{"compound": "Si–O bond scission in Si(CH3)2F–OSiH3 (low-k SiCOH cluster model) by HF together with H3O⁺ in water", "system": "1 M pre-complexed etchant, +3 explicit H2O, direct reaction, no adduct formed", "method": "r2SCAN-D4/SMD//B3LYP-D4", "remark": "this method missed its lab check", "complexation free energy at 25 °C (reactant complex minus separated reactants) [kJ mol⁻¹]": 28.8, "free energy of activation for Si–F bond formation with Si–O bond cleavage and 3 hydrogen transfers at 25 °C, measured from the isolated reactants [kJ mol⁻¹]": 87.3, "free energy of the product complex with respect to the isolated reactants at 25 °C [kJ mol⁻¹]": 22.3}
{"compound": "the aqueous cleavage of the Ge-Si bond of Ge(OSiH3)2(SiH3)-SiH3 (a cluster model of SiGe under its native oxide) by OH⁻", "system": "3 further explicit waters, etchant at 1 mol/L, associative path", "method": "LC-ωPBE-D3(BJ)/SMD//B3LYP-D4", "remark": "this method missed its lab check", "complexation free energy at 25 °C (reactant complex minus separated reactants) [kJ mol⁻¹]": 32.2, "ΔG at 25 °C from the separated reactants to the first transition state (Ge–O bond formation with hydrogen transfer) [kJ mol⁻¹]": 35.3, "G_rel of the 1st intermediate (adduct, T = 25 °C, referenced to separated reactants) [kJ mol⁻¹]": 4.0, "ΔG(IM2) relative to isolated reactants (bond cleaved, new group on central atom, T = 25 °C) [kJ mol⁻¹]": 84.2, "G(TS3, H transfer) − G(isolated reactants) at 25 °C [kJ mol⁻¹]": 81.5, "free energy of the product complex with respect to the isolated reactants at 25 °C [kJ mol⁻¹]": -17.6}
{"compound": "Zr–O hydrolysis (cluster: Zr(OH)3-OZr(OH)3, model for: ZrO2, reagent and solvent: water)", "system": "microsolvated by 3 additional waters, hydrolysis in pure water", "method": "r2SCAN-D4/SMD//B3LYP-D4", "remark": "this method missed its lab check; includes the metal's uptake of water; the metal may hold too few waters; forms with a further bridge, which can be much lower, were left out", "complexation free energy at 25 °C (reactant complex minus separated reactants) [kJ mol⁻¹]": -60.9, "Gibbs free energy of activation for Zr–O bond cleavage at 25 °C relative to the separated reactants [kJ mol⁻¹]": -16.0, "free energy of the product complex with respect to the isolated reactants at 25 °C [kJ mol⁻¹]": -17.8}
{"compound": "H2F3⁻-induced splitting of Ge(SiH3)(OH)2-SiH3 (SiGe model cluster) at its Ge–Si bond under aqueous conditions", "system": "adduct-free direct pathway, 1 M etchant, 3 added explicit waters", "method": "PBE0-D3(BJ)/SMD//B3LYP-D4", "remark": "this method missed its lab check", "complexation free energy at 25 °C (reactant complex minus separated reactants) [kJ mol⁻¹]": 14.3, "free energy of TS1 with respect to the isolated reactants at 25 °C (Ge–F bond forming, Ge–Si bond breaking, hydrogen transfer) [kJ mol⁻¹]": 136.9, "G(intermediate) − G(separated reactants) at 25 °C (bond broken, new group on the center) [kJ mol⁻¹]": 130.0, "Gibbs energy ΔG at 25 °C of transition state 2 (2 hydrogen transfers) referenced to infinitely separated reactants [kJ mol⁻¹]": 133.6, "free energy of the product complex with respect to the isolated reactants at 25 °C [kJ mol⁻¹]": -1.9}
{"compound": "HCl attack on a SiF3-OSi(OH)3 cluster representing SiO2 with Si–O bond rupture in aqueous medium", "system": "associative mechanism, 3 additional explicit waters, preformed etchant complex at 1 mol/L", "method": "PBE0-D3(BJ)/SMD//B3LYP-D4", "remark": "this method missed its lab check", "complexation free energy at 25 °C (reactant complex minus separated reactants) [kJ mol⁻¹]": 13.0, "Gibbs energy of the first transition state relative to the separated reactants (Si-Cl forms and Si-O forms, 25 °C) [kJ/mol]": 78.3, "G_rel of the 1st intermediate (adduct, T = 25 °C, referenced to separated reactants) [kJ mol⁻¹]": 57.9, "ΔG(separated reactants → adduct Int2) at 25 °C [kJ mol⁻¹]": 57.3, "Gibbs free energy of TS3 (Si-O bond cleavage) relative to the separated reactants at 25 °C [kJ mol⁻¹]": 74.7, "free energy of the product complex with respect to the isolated reactants at 25 °C [kJ mol⁻¹]": 59.8}
{"compound": "aqueous Si(OH)3-CH2SiH3 + H2O reaction (Si–C cleavage, cluster model of SiC or SiCO)", "system": "microsolvated by 4 additional waters, in pure water, associative channel", "method": "ωB97M-V/C-PCM//B3LYP-D4", "remark": "this method missed its lab check", "complexation free energy at 25 °C (reactant complex minus separated reactants) [kJ mol⁻¹]": 13.8, "Gibbs energy change at 25 °C on going from the separated reactants to transition state 1 (Si-O formation accompanied by 2 H transfers) [kJ mol⁻¹]": 107.7, "Gibbs free energy of the intermediate (adduct) relative to the separated reactants at 25 °C [kJ mol⁻¹]": 110.5, "ΔG_TS2 relative to the free reactants (Si-C breaking with H transfer, T = 25 °C) [kJ mol⁻¹]": 189.7, "free energy of the product complex with respect to the isolated reactants at 25 °C [kJ mol⁻¹]": -60.6}
{"compound": "the aqueous cleavage of the W-O bond of WO2(OH)-OWO2OH (a cluster model of WO3) by OH⁻", "system": "6 further explicit waters, etchant at 1 mol/L, hydrolysis", "method": "ωB97M-V/C-PCM//B3LYP-D4", "remark": "this method missed its lab check; includes the metal's uptake of water; the metal may hold too few waters; forms with a further bridge, which can be much lower, were left out", "complexation free energy at 25 °C (reactant complex minus separated reactants) [kJ mol⁻¹]": -123.7, "Gibbs free energy of activation for W–O bond cleavage at 25 °C relative to the separated reactants [kJ mol⁻¹]": -109.3, "free energy of the product complex with respect to the isolated reactants at 25 °C [kJ mol⁻¹]": -110.4}
{"compound": "the aqueous oxidation of the Si-Si bond of SiH2(OH)-Si(SiH3)(GeH3)2 (a cluster model of SiGe) by HO2⁻", "system": "3 further explicit waters, etchant at 1 mol/L, multistep oxidation", "method": "ωB97M-V/C-PCM//B3LYP-D4", "remark": "this method missed its lab check", "complexation free energy at 25 °C (reactant complex minus separated reactants) [kJ mol⁻¹]": -8.7, "ΔG of TS1 for Si-O bond formation at 25 °C with respect to the separate reactants [kJ mol⁻¹]": 16.4, "Gibbs free energy of the intermediate (adduct) relative to the separated reactants at 25 °C [kJ mol⁻¹]": -7.9, "TS2 free energy relative to the sum of the isolated reactants (Si-O forms as Si-Si and O-O break with H transfer, T = 25 °C) [kJ mol⁻¹]": 10.5, "free energy of the product complex with respect to the isolated reactants at 25 °C [kJ mol⁻¹]": -516.9}
{"compound": "the aqueous oxidation of the Si-Si bond of SiH-Si across the dimer of a nine-atom cage cut from Si(100) and capped with H (a cluster model of silicon) by HO2⁻", "system": "3 further explicit waters, etchant at 1 mol/L, multistep oxidation", "method": "r2SCAN-D4/SMD//B3LYP-D4", "remark": "this method missed its lab check", "complexation free energy at 25 °C (reactant complex minus separated reactants) [kJ mol⁻¹]": 22.5, "ΔG of TS1 for Si-O bond formation at 25 °C with respect to the separate reactants [kJ mol⁻¹]": 30.7, "relative Gibbs energy of the intermediate (bond unbroken, 25 °C, separated reactants = 0) [kJ mol⁻¹]": 15.0, "ΔG‡ of TS2 measured from the separated reactants at 25 °C (Si–O formation with Si–Si and O–O scission) [kJ mol⁻¹]": 12.5, "free energy of the product complex with respect to the isolated reactants at 25 °C [kJ mol⁻¹]": -478.0}
{"compound": "Si(OH)2F–OSi(OH)3 + H2O (aqueous Si–O cleavage assisted by H2SO4, SiO2 cluster model)", "system": "associative mechanism, 3 additional explicit waters, preformed etchant complex at 1 mol/L", "method": "PBE0-D3(BJ)/SMD//B3LYP-D4", "remark": "this method missed its lab check", "complexation free energy at 25 °C (reactant complex minus separated reactants) [kJ mol⁻¹]": -2.8, "ΔG of TS1 for Si-O bond formation at 25 °C with respect to the separate reactants [kJ mol⁻¹]": 53.2, "G_rel of the 1st intermediate (adduct, T = 25 °C, referenced to separated reactants) [kJ mol⁻¹]": 40.8, "Gibbs free energy of the second transition state (H transfer) relative to the separated reactants at 25 °C [kJ mol⁻¹]": 56.4, "ΔG(separated reactants → adduct Int2) at 25 °C [kJ mol⁻¹]": 48.3, "G(TS3, H transfer) − G(isolated reactants) at 25 °C [kJ mol⁻¹]": 53.0}
{"compound": "Ge–Si hydrolysis (cluster: Ge(SiH3)(OH)2-SiH3, model for: SiGe, reagent and solvent: water)", "system": "microsolvated by 3 additional waters, in pure water, associative channel", "method": "ωB97M-V/SMD//B3LYP-D4", "remark": "this method missed its lab check", "complexation free energy at 25 °C (reactant complex minus separated reactants) [kJ mol⁻¹]": 9.4, "G_rel of the 1st intermediate (adduct, T = 25 °C, referenced to separated reactants) [kJ mol⁻¹]": 103.1, "Gibbs free energy change ΔG on going from the separated reactants to the second TS (Ge–Si scission) at 25 °C [kJ mol⁻¹]": 159.4, "ΔG(IM2) relative to isolated reactants (bond cleaved, new group on central atom, T = 25 °C) [kJ mol⁻¹]": 151.9, "free energy of the product complex with respect to the isolated reactants at 25 °C [kJ mol⁻¹]": -13.6}
{"compound": "the aqueous cleavage of the Ge-Ge bond of Ge(GeH3)F2-GeH3 (a cluster model of germanium) by F⁻", "system": "3 further explicit waters, etchant at 1 mol/L, associative path", "method": "LC-ωPBE-D3(BJ)/SMD//B3LYP-D4", "remark": "this method missed its lab check", "complexation free energy at 25 °C (reactant complex minus separated reactants) [kJ mol⁻¹]": 34.6, "G_rel of the 1st intermediate (adduct, T = 25 °C, referenced to separated reactants) [kJ mol⁻¹]": 20.9, "ΔG‡(TS2) with respect to the separated reactants for Ge–O bond formation at 25 °C [kJ mol⁻¹]": 79.5, "ΔG(separated reactants → adduct Int2) at 25 °C [kJ mol⁻¹]": 75.1, "Gibbs energy of the third transition state relative to the separated reactants (Ge-Ge breaks, 25 °C) [kJ/mol]": 148.3, "free-energy change for forming the third intermediate (cleaved bond, new group at the reaction centre) from the separated reactants at 25 °C [kJ mol⁻¹]": 134.6}